DFT results

compound & space group & case & theory & DOS near E$_{F}$ (about ±0.2 eV) [states/eV per atom] \\
\hline
Y2ScGe2 & P4/mbm & (100) surface, 3.6 Å film & HSE06 & 1.057 \\